Calculated properties

Q: What does r²SCAN+rVV10 give for NiAuZn [P4mm]?
A: The bulk elastic modulus is 169 GPa.

Q: What does G₀W₀@r²SCAN (with r²SCAN's spin-orbit coupling added) give for HgZn2BeTe4 [I-42m, tetragonal]?
A: The calculated minimum direct band gap (G0W0+SOC) is 1.99 eV and the calculated G0W0+SOC direct–fundamental gap difference is 0.00 eV.